crystal, symmetry, case, method, result
rhombohedral nickel lead fluoride NiPbF6, "R-3, No. 148", -, GGA-PBEsol, lowest optical phonon at the zone centre (negative if imaginary) 122.6 cm⁻¹
rhombohedral Ga1 In1 S1 Se1, "R3m, No. 160", -1% equibiaxial strain in (0001), vdW-DF3-opt1, calculated smallest direct gap 0.619 eV